DFT results

r2SCAN+rVV10 predicts that ZnSnSb2 (P-4m2) has a DOS at the Fermi level (SOC included) of 0.03 per eV per atom.
r2SCAN+rVV10 predicts that Pt2 Sb3 Sr3 (Cmcm, #63) has a minimum platinum–antimony bond distance d_min of 2.68 Å, a minimum strontium–platinum bond distance d_min of 3.26 Å and a minimum strontium–antimony bond distance d_min of 3.27 Å.